Calculated properties

* a-GaZnO (Ga:Zn = 1:5), Zn atom (with a share of the trapped electrons; neighbours O at 1.99, 2.03 and 2.13 Å; nearest metal Ga at 2.47 Å; 2.48 Å from the defect) at interstitial H (charge -1; as a hydroxyl; nearest metals Zn at 2.4 Å, Ga at 2.4 Å, Zn at 2.5 Å, Zn at 2.7 Å and Zn at 2.7 Å): LAK ΔSCF on r²SCAN geometries (remark: not checked against measurements; a learned potential made the glass; metals trap two of the electrons, and in HSE06 such forms are almost never as stable as charge +1; includes a lasting rearrangement of the glass; without the cell's charged background, about 0.2 eV higher per unit of positive charge) Zn 2p XPS binding energy shift vs. the mean over Zn atoms in the defect-free film 0.06 eV